In$_2$Ti$_4$Hf$_2$C in #71; r2SCAN; ⟨q$_{Bader}$⟩(Hf) 0.73 e; ⟨q$_{Bader}$⟩(Ti) 0.95 e; ⟨q$_{Bader}$⟩(In) -1.46 e; ⟨q$_{Bader}$⟩(C) -2.34 e